Simulation summary

When Ta2Nb2C3N in Cmm2 is calculated with PBE, the density is 10.85 g/cm³, the mean distance to the nearest neighbour is 2.252 Å, the lattice constant a is 5.750 Å, the lattice constant b is 6.053 Å, the lattice constant c is 5.257 Å and the mean distance from N to its 6 nearest neighbours is 2.272 Å.
We ran PBE on tetragonal VSnO4 in I4_1md and found that its density is 5.700 g/cm³, its mean distance to the nearest neighbour is 1.961 Å, its lattice constant a is 6.616 Å, its lattice constant c is 6.220 Å, its mean distance from V to its 6 nearest neighbours is 1.962 Å and its mean distance from Sn to its 6 nearest neighbours is 2.080 Å.
We ran PBE on Ag4SO in P-43m and found that its density is 5.967 g/cm³, its mean distance to the nearest neighbour is 2.136 Å, its mean distance from O to its 4 nearest neighbours is 2.097 Å and its mean distance from S to its 4 nearest neighbours is 2.329 Å.
We ran PBEsol on orthorhombic GaAlNSb in P222_1 and found that its density is 5.285 g/cm³, its mean distance to the nearest neighbour is 2.137 Å, its lattice constant a is 4.863 Å, its lattice constant b is 6.127 Å, its lattice constant c is 4.903 Å and its mean distance from N to its 4 nearest neighbours is 1.954 Å.